HSE06 on r2SCAN geometries predicts that a Zn atom (bonded to 4 O at 1.91 to 2.05 Å) in glassy InGaZnO4 (undefected host, quenched structure no. 6) (remark: such values missed their lab check; a learned potential made the glass) has a quadrupole coupling C_Q of ⁶⁷Zn of 47.7 MHz.